Computed values

* MgGaInO₄ (space group R3m), (0001) plane strained biaxially by +3%: PET-OMat-S (machine-learned potential) total energy per atom referenced to zero strain 15.94 meV atom⁻¹, average in-plane normal stress (+ tensile, − compressive) 6.709 GPa